First-principles data

Ni_Al at the Σ5 (210)[001] STGB in L1₂ Al3Sc, substitutional at an Al site 2.2 Å from the GB plane, one solute per 1.12 nm² by r2SCAN meta-GGA (remark: not checked against measurements) → impurity segregation energy with respect to a substitutional lattice site in bulk Al3Sc (negative if bound) -0.52 eV